Computed values

Crystal	Symmetry	System	Method	Remark	Result
hydroxylated m-ZrO₂(-111) with 4.5 bridging OH/nm²	-	reaction O-H* + Mo(PhEt)2 → O-Mo(PhEt)(PhEt·H)* (Mo(PhEt)2 = bis(ethylbenzene)molybdenum), 1.33 nm² cell	HSE06-D3(BJ)//r²SCAN+rVV10	r2SCAN+rVV10 missed its lab check on barriers; a lower path may exist	activation barrier from the adsorbed state 1.58 eV; transition-state level, with the zero of energy at the separated reactants 0.15 eV
breaking of the Ge-Si bond in a cluster model of SiGe, Ge(OH)₃-SiH₃, on reaction with F⁻ in the aqueous phase	-	3 further explicit waters, etchant at 1 mol/L, associative path	DLPNO-CCSD(T)/CBS//B3LYP-D4 plus ωB97M-V/SMD solvation	this method missed its lab check	ΔGRC relative to isolated reactants (T = 25 °C) 27.0 kJ/mol; free energy of the Ge–F bond-forming transition state TS1 relative to the isolated reactants at 25 °C 45.5 kJ/mol; G(first intermediate, adduct) − G(separated reactants) at 25 °C 43.1 kJ/mol; Gibbs free energy of TS2 (Ge–Si bond cleavage) relative to the separated reactants at 25 °C 152.6 kJ/mol; G(INT2) − G(separated reactants) at 25 °C (bond broken, new group on the center) 140.6 kJ/mol; free energy of the H-transfer transition state TS3 relative to the isolated reactants at 25 °C 142.8 kJ/mol
Si–C bond-breaking reaction between H2O and the organosilicate low-k model compound Si(CH₃)₃-CH₃ in the aqueous phase	-	3 further explicit waters, in pure water, dissociative path	PBE0-D3(BJ)/SMD//B3LYP-D4	this method missed its lab check; no saddle was found, so a constrained structure stands in for it	ΔG(separated reactants → TS2) for Si–O bond formation with transfer of H at 25 °C 208.5 kJ/mol
PSG with a 1:8 P:Si atomic ratio (modeled as Si₃₂P₄O₇₄)	-	one HF molecule	PBE0-D3(BJ) on r²SCAN+rVV10 geometries	not checked against measurements; the glass is a bond-switching model; in some cells a lower path may be missing	median permeation barrier over 5 cells (highest point on the lowest-barrier path through the glass, relative to the free gas) 0.11 eV; median percolation barrier for diffusion through 5 glass cells, each measured from its deepest site 0.78 eV
substrate-free (010) film of beta-Ga₂O₃ (C2/m) made up of 10 cationic layers	-	indexed on a 12.2 × 3.0 × 5.8 Å cell, with 3 × (O replaced by 2 F) on each face per 69 Å² cell	r²SCAN+rVV10	not checked against measurements	layer-averaged cation Bader charge (cation layer 1 from the surface, mean of top and bottom) 2.02 e; layer-averaged cation Bader charge (cation layer 2 from the surface, mean of top and bottom) 1.97 e; layer-averaged cation Bader charge (cation layer 3 from the surface, mean of top and bottom) 1.96 e; layer-averaged cation Bader charge (cation layer 4 from the surface, mean of top and bottom) 1.96 e; layer-averaged cation Bader charge (cation layer 5 from the surface, mean of top and bottom) 1.96 e
SrTiO₃ with the perovskite structure	-	(001) film at 0% biaxial strain, space group P1, pseudocubic axes a ≤ b, single domain at 0 K and fixed strain	DFT (LDA)	the same calculation in r2SCAN+rVV10 missed its lab check; a very soft mode makes the permittivity uncertain normal to the film; functionals disagree on how polar it is; the cell is polar, so this may be a frozen ferroelectric's response; its symmetry isn't settled; omits the quantum motion that keeps real SrTiO3 non-polar	orientationally averaged static dielectric constant 1840; through-thickness static relative permittivity 580; εa(0) 2380; static dielectric tensor component εbb 2570; static permittivity parallel to the c axis 570
Ir4 cluster adsorbed on clean RuO₂(110)	-	lowest heaped or upright form	DFT-PBEsol	the slab's magnetism may be an artefact	minimum Ir–Ir distance within the cluster 2.33 Å; shortest bond length to surface O 1.91 Å; cluster net charge from Bader analysis 1.22 e; net spin magnetisation of the cluster by Hirshfeld partitioning 0.0 μB; metal–support adhesion energy of the whole cluster, with the free cluster held in its adsorbed shape (positive if bound) 9.93 eV
IGZO	P2/m	V(Zn)–Hᵢ pair, with its cations ordered, net spin 1 μB at charge +2 and 0 μB at charge +1	DD-r²SCAN + one-dimensional multiphonon theory with HSE06 coupling	the carrier changes its orbital on the way; from an extrapolated curve; depends on where the coupling is taken; such values missed their lab check badly, and real capture can be far faster	σp(T = 300 K) for direct multiphonon capture of a hole at a defect of charge +1 1.5e-17 cm²
amorphous In-Ga-Zn oxide (In:Ga:Zn = 1:1:4)	-	O atom (bonded to 1 Ga and 2 Zn; 3.62 Å from the defect) at interstitial H (charge +1; as a hydroxyl; nearest metals Ga at 2.5 Å, Zn at 2.5 Å, Zn at 2.5 Å, Zn at 2.6 Å and Zn at 2.9 Å)	HSE06 on r²SCAN geometries	such values missed their lab check; a learned potential made the glass	C_Q(¹⁷O) 5.72 MHz
Nb	Im-3m	free-standing 1.52 nm diameter [100] nanowire, 33 atoms per repeat	DFT-r2SCAN	-	bond deficit of the ideal cut normalised to the bulk bond count (r_cut = 3.45 Å) 19 %; fraction of atoms with CN < CN_bulk in the ideal bulk-truncated structure 61 %
previously adsorbate-free noncrystalline HfO₂ surface in which 5.0 oxygen atoms per nm² have been exchanged for sulfur	-	reaction O(surface) + 1/2 S2(g) → S(surface) + 1/2 O2(g), 1.20 nm² cell	rev-vdW-DF2//r²SCAN+rVV10	not checked against measurements; a rebuilt layer, which a real surface needn't reach; one patch of a glass that a learned potential made	integral reaction energy at this coverage, averaged from zero coverage 1.84 eV
gas-phase reaction HfCp2Me2 → HfCpMe2 + Cp	-	-	a collision-limit estimate on ωB97M(2)//PBE0-D3(BJ)	not checked against measurements	log10 of the upper-bound first-order rate constant (s⁻¹) in the high-pressure limit at 200 °C -28.5; log10 of the upper-bound first-order rate constant (s⁻¹) in the high-pressure limit at 300 °C -19.8; log10 of the upper-bound first-order rate constant (s⁻¹) in the high-pressure limit at 400 °C -13.7
OH-terminated α-Al₂O₃(0001) with 15.3 bridging OH nm⁻²	-	loss peak (mostly the O-H stretch of weakly hydrogen-bonded OH bonded to two Al) in the infrared difference spectrum (after less before, reacting groups only, field normal to the surface, 20 cm-1 line width) of the step O-HfCl3* + H2O → O-HfCl2(OH)* + HCl (earlier: HfCl4 binds at O-H and loses Cl as HCl), 1.4 nm² cell	r²SCAN+rVV10	not checked against measurements; the product may have lower forms	IR int. loss (normalized per cell, height-matched single line) 63 km/mol
surface-bound Al(2,4-pentanedionate)Cl₂ on NiAl (110), Al/Ni-terminated	-	acac: acetylacetonate	rev-vdW-DF2	-	vibrational zero-point energy change accompanying adsorption -0.02 eV; Bader charge on the adsorbate (net) -0.43 e; adsorption-induced work function change at a coverage of one adsorbate per 1.64 nm² -0.85 eV; highest harmonic vibrational frequency of the adsorbate 3124 cm^-1
clean W(110)	-	reaction Hf(NMe2)4 → C8H23HfN4* + H* (by C-H scission; Hf(NMe2)4 = tetrakis(dimethylamido)hafnium) at a full inhibitor layer of C6H6 (bound by C6H6 → C6H5* + ½ H2; 2.7 per nm²), less one molecule per cell,, 1.48 nm² cell, gas at 10 Pa	transition-state theory on r²SCAN+rVV10	not checked against measurements; assumes that the H is carried off; with estimated vibrations	log10 of the site-normalized net reaction rate in s⁻¹ at 150 °C, with competing channels neglected 2.8; log10 of the site-normalized net reaction rate in s⁻¹ at 250 °C, with competing channels neglected 1.0; log10 of the site-normalized net reaction rate in s⁻¹ at 350 °C, with competing channels neglected -0.2
SiCl₂CH₃* → SiClCH₃* + Cl* on Ni/Si-terminated NiSi(111)	-	-	harmonic transition-state theory on rev-vdW-DF2	this method missed its lab check on barriers	log10 of the forward rate constant in s⁻¹ at 200 °C 10.4; log10 of the forward rate constant in s⁻¹ at 300 °C 10.8; log10 of the forward rate constant in s⁻¹ at 400 °C 11.1; log10(k_rev/s⁻¹) at 300 °C, per site at unit coverages 6.1
clean Mo(110)	-	reacted thiophene (rearranged), coverage 0.89 per nm²	r²SCAN on r²SCAN+rVV10 geometries	other products may be lower	work function Φ of the adsorbate/substrate system 4.13 eV
polar orthorhombic HfO₂ (space group 29) with a cation-site Ce fraction of 6.25%	-	stress-free, one quasi-random Hf30Ce2O64 cell, uniform polarization reversal with oxygen crossing the cation planes, through Pbcm	HSE06 on r²SCAN+rVV10 geometries	not checked against measurements	activation barrier for ferroelectric switching 194.2 meV per formula unit
clean Cu(111)	-	C atom (bonded to H and 2 C, and to Cu of the surface; one of 2 alike) of intact adsorbed MgCp2, coverage 1.14 per nm²	r²SCAN ΔSCF on r²SCAN+rVV10 geometries	not checked against measurements; partly dissociated, with a bond stretched by over 18%; at best metastable, as a reacted form is lower	core-level C 1s binding-energy shift (relative to C bonded to H, 2 C and Mg in gaseous MgCp2, after adding the adsorbate-free surface's work function) -1.35 eV; initial-state part of the C 1s shift (relative to C bonded to H, 2 C and Mg in gaseous MgCp2, after adding the adsorbate-free surface's work function) 1.04 eV; final-state (screening) part of the C 1s shift (relative to C bonded to H, 2 C and Mg in gaseous MgCp2, after adding the adsorbate-free surface's work function) -2.39 eV
amorphous SiO₂ with 4.1×10¹⁴ OH/cm²	-	reaction O-H* + Ru(chd)(CO)3 → O-Ru(CO)3(chd·H)* (Ru(chd)(CO)3 = tricarbonyl(1,3-cyclohexadiene)ruthenium) at a full inhibitor layer of (dimethylamino)trimethylsilane (bound by SiMe3(NMe2) + H* → SiC3H9* + C2H7N; 2.8 per nm²), less one molecule per cell,, 1.45 nm² cell, gas at 10 Pa	transition-state theory on ωB97M-V//r²SCAN+rVV10	not checked against measurements; one patch of a glass that a learned potential made; the slab has a lower form; with estimated vibrations	log10[k(250 °C)/s⁻¹] for the adsorbed precursor state reacting -5.1
4H-SiC	P63mc	As on Si's site next to a vacancy of Si, 4H polytype, charge -2, spin 1/2, on the quasi-cubic site of Si and the quasi-cubic site of Si, about C1 symmetry, nucleus: C with 3 Si at 1.78 Å, 3.38 Å from the atom with the most spin	r²SCAN on HSE06 geometries	in a test radical the isotropic part was over 25% off the all-electron value	isotropic HFCC for ¹³C 28.5 MHz; anisotropic ¹³C HFC A_aniso (A∥ = A_iso + 2A_aniso) 11.5 MHz
Cu₂O(100) model of the Cu native oxide, with 5.6 bridging OH sites per nm²	-	reaction C2H3O2* + H2O → AcOH + OH* at a full inhibitor layer of acetic acid (bound by AcOH + OH* → C2H3O2* + H2O; 5.6 per nm²), 1.43 nm² cell	r²SCAN+rVV10	this method missed its lab check on layers' densities and losses; the reference surface relaxed to a lower form	reaction energy to the adsorbed products, relative to the separated reactants -0.56 eV; overall energy change of reaction from isolated reactants to isolated products 0.32 eV; product desorption energy 0.88 eV
the gas-phase dissociative electron attachment e⁻ + AlCl(NEtMe) → Al(NEtMe) + Cl⁻	-	-	r²SCAN-D4//ωB97X-D3(BJ)	not checked against measurements	0 K thermochemical limit for the reaction 0.07 eV
gas-phase ion-pair formation e⁻ + SnMe2I2 → SnMe2I⁺ + I⁻ + e⁻	-	-	CCSD(T)//ωB97X-D3(BJ)	not checked against measurements	0 K thermochemical limit for the reaction 6.65 eV
wurtzite GaN with Be on 25% of the cation sites and Hf on 25% of the cation sites	-	stress-free, one quasi-random Ga24Be12Hf12N48 cell	r²SCAN+rVV10	not checked against measurements	kt² 7.0 %
fcc lanthanum	-	r2SCAN structure	r²SCAN + Boltzmann transport with a constant relaxation time	this method missed its lab check on Hall coefficients for a constant mean free path; the structure isn't fully relaxed; the lattice has imaginary phonons at 295 K in one or more functionals	low-field Hall coefficient R0 at T = 295 K -0.289 ×10⁻¹⁰ m³/C
clean Ru(0001)	-	reaction Ru(chd)(CO)3 → Ru(chd)(CO)2* + CO* (Ru(chd)(CO)3 = tricarbonyl(1,3-cyclohexadiene)ruthenium) at a full inhibitor layer of (dimethylamino)trimethylsilane (bound by SiMe3(NMe2) → SiC5H14N* + ½ H2; 1.9 per nm²), 1.57 nm² cell, gas at 10 Pa	transition-state theory on rev-vdW-DF2//r²SCAN+rVV10	not checked against measurements; from a constrained structure, not a true saddle; the inhibitors move aside, over an unknown barrier; the rate leaves out the wait in a deeper state, so may be far too fast; the top may be a constrained point on the way into the layer; with estimated vibrations	log10 of the site-normalized net reaction rate in s⁻¹ at 150 °C, with competing channels neglected 0.0; log10 of the site-normalized net reaction rate in s⁻¹ at 250 °C, with competing channels neglected -0.4; log10 of the site-normalized net reaction rate in s⁻¹ at 350 °C, with competing channels neglected -0.6
Si–O scission (cluster: Si(CH₃)(OH)₂-OSi(OH)₃, model for: low-k OSG, etchant: HF, solvent: water)	-	3 further explicit waters, etchant at 1 mol/L, associative path	ωB97M-V/C-PCM//B3LYP-D4	this method missed its lab check	activation free energy at 25 °C (largest rise from the reactants or any earlier minimum) 79.9 kJ/mol; log10(k_Eyring/s⁻¹) per bond at 25 °C with 1 mol/L etchant -1.2
product complex (PC) for the ligand exchange IrF₆(g) + SiCl₄(g) → IrClF₅(g) + SiCl₃F(g)	-	quartet	ωB97X-D3(BJ)	-	Si–F distance (bond formed in the reaction) 1.58 Å; Si-F Mayer bond order (bond formed by the reaction) 1.16
B substituting for Si at the coincidence interface of tetragonal WSi2(110) with Si-terminated 3C-SiC(111)	-	one solute atom per 0.71 nm², matched at 4:9 surface cells, rotated by 0.2°, SiC strained by -1.7% and -2.5%	DFT-PBEsol	not checked against measurements; an idealized interface, with no sites tried inside the SiC	E_seg,min (from a substitutional site in bulk WSi₂, negative if bound) 0.24 eV
calcium disilicide	R-3m	point defect V(Si), the 6c Si site whose nearest neighbor is Si at 2.43 Å	PBEsol + dilute-defect thermodynamics	not checked against measurements	low-T effective defect formation energy, E_f^eff, for the on-stoichiometry crystal 2.78 eV
TS of the ligand exchange Rh(CH₂CHCH₂)₃(g) + BH₃(g) → RhH(CH₂CHCH₂)₂(g) + BH₂CH₂CHCH₂(g)	-	singlet path, step 1 of 2	ωB97X-D3(BJ)	-	B–C distance (bond formed in the reaction) 2.01 Å; B-C Mayer bond order (bond formed by the reaction) 0.49